Calculated properties

PBEsol gives InGa2P3 (indium gallium phosphide) in P3m1 a formation enthalpy of -0.30 eV/atom. PBE predicts that Au2AgSb (gold silver antimonide) in P-6m2 has an electronic DOS in a window of about ±0.2 eV centered on the Fermi energy of 0.325 states/eV per atom and a mean Fermi velocity ⟨vF⟩ of 10.72 10⁵ m/s. PBEsol+D3 predicts that MgZn2O3 (magnesium zinc oxide) in Cm (Cm order with 39% unlike pairs) has a V/N of 11.8 A^3/atom. PET-OMat-S (machine-learned potential) predicts that antifluorite Rb2S has a bulk modulus K of 16 GPa. LDA predicts that As1 Ga3 Sb2 in P3m1 has a formation enthalpy of -0.18 eV/atom. PBE+D3(BJ) predicts that CdSnSi2O7 in C2 has a formation enthalpy of -2.22 eV/atom. PBE gives HfZr3O8 (hafnium zirconium oxide) in Amm2 (+0.75% uniaxial strain along [010]) an energy relative to the unstrained structure of 0.382 meV atom⁻¹ and a uniaxial tensile stress (negative in compression) of 1.495 GPa. PBE gives YIn2Ga9N12 (yttrium indium gallium nitride) in P1 (-1.5% biaxial strain in the (010) plane) an a-axis lattice constant of 6.228 Å, a lattice constant b of 6.710 Å, a cell length c of 8.411 Å, a crystallographic density Dx of 6.071 g/cc, an average nearest-neighbor distance of 1.972 Å and a shortest In–neighbor distance in the first coordination shell of 2.097 Å.